| Crystal | Space group | System | Functional | Maximum distance from Sn to its first-shell neighbors [angstrom] | Mean transverse strain ε_trans [%] |
|---|---|---|---|---|---|
| GePb₃C₃Sn | No. 25 | -1.5% strain applied along the [100] axis | r2SCAN | 2.236 | 0.410 |